Simulation summary

| crystal | case | functional | remark | average first-shell distance around chlorine [Å] | length of the shortest bond to chlorine [Å] | largest first-shell Cl–neighbor separation [Å] | off-site displacement of the chlorine atom [Å] | average distance from the original host atom to its nearest neighbors before substitution [Å] | average linear lattice strain if the cell were allowed to relax [%] |
|---|---|---|---|---|---|---|---|---|---|
| Cl-doped InAs (F-43m, 6.25% of As sites substituted, 1.1×10²¹ cm⁻³) | periodic array of neutral dopants, at the undoped r2SCAN+rVV10 lattice, site symmetry mm2 | DFT-r2SCAN | not checked against measurements; the host is distorted throughout the cell | 2.889 | 2.588 | 3.191 | 1.11 | 2.634 | -0.083 |